{"compound": "Zn4SeO3", "space_group": "#38", "method": "SevenNet-l3i5 (machine-learned potential)", "volume [Å³/atom]": 15.4}
{"compound": "PdAu", "system": "(11-20)-oriented slab, about 8 Å thick, with Zn for the outermost Au", "method": "GGA-PBEsol", "remark": "doubtful", "height between the outermost atoms [Å]": 6.753}
{"compound": "polar lithium osmate", "system": "(11-20) surface plane, 10.1 Å film", "method": "GGA-PBEsol", "mean distance to the nearest neighbour [Å]": 1.878, "distance between the film's outermost nuclei [Å]": 10.12, "shortest distance between two atoms [Å]": 1.754}
{"compound": "CoNiB", "space_group": "#69", "system": "(1 1 0) surface plane, 5.4 Å film", "method": "GGA-PBE", "net moment [μB/atom]": 0.36}
{"compound": "SnGeS2", "space_group": "#8", "system": "(0 1 0) surface plane, 5.8 Å film", "method": "GGA-PBEsol", "surface energy [J/m2]": 0.42}
{"compound": "tin monoarsenide (SnAs)", "space_group": "#139", "method": "GGA-PBE", "volume [Å³/atom]": 24.5}
{"compound": "zinc monoxide (ZnO)", "system": "(10-10)-oriented slab, about 8 Å thick, with Te for the outermost O", "method": "PBE+D4", "remark": "doubtful", "density of states within about 0.2 eV of the Fermi level [states/eV per atom]": 0.160}
{"compound": "vacancy-ordered double perovskite Br6Rb2Sn", "space_group": "Fm-3m", "system": "substitutional potassium impurity at the rubidium site, substitution level 1/8", "method": "optB88-vdW", "remark": "doubtful: it includes the strain energy of another functional's geometry", "substitution energy [eV]": 0.23}